| compound | symmetry | system | functional | remark | result |
|---|---|---|---|---|---|
| 4H-SiC | P63mc, #186 | titanium substituting for silicon next to chlorine substituting for carbon, 4H polytype, charge +1, spin 1, on the quasi-cubic site of C and the quasi-cubic site of Si, about Cs symmetry, nucleus: C with 4 Si at 1.86 to 1.89 Å, 6.72 Å from the atom with the most spin, mean of 2 alike | DFT-HSE06 | the ground state is unsure | ¹³C isotropic hyperfine parameter a_iso 18.0 MHz; axial component b of the carbon-13 hyperfine tensor (A∥ = a + 2b) 0.65 MHz; ∫(ρ↑ − ρ↓) dV over the atom's Voronoi cell 0.017 electrons; net s-electron spin within the atom's projector augmented-wave sphere 0.005 electrons; PAW-sphere p spin population of the atom 0.007 electrons |
| cubic diamond (C) | - | substitutional nitrogen next to substitutional aluminum, charge -1, spin 1/2, about Cs symmetry, nucleus: C with 4 C at 1.52 to 1.56 Å, 4.17 Å from the atom with the most spin, mean of 2 alike | r2SCAN on HSE06 geometries | in a test radical the isotropic part was over 25% off the all-electron value | ¹³C isotropic hyperfine parameter a_iso 14.0 MHz; axial component b of the carbon-13 hyperfine tensor (A∥ = a + 2b) 0.88 MHz |